Calculated properties

Al(CH3CH(CH2)CH3)(hfac) adsorbed on Al/Cu-terminated η2-CuAl(001) (axes b < c < a) (hfac: hexafluoroacetylacetonate) was studied in rev-vdW-DF2, where its longest Al-O bond length within the adsorbate equals 1.91 Å, its longest O-C bond length within the adsorbate equals 1.46 Å and its longest C-F bond length within the adsorbate equals 1.38 Å.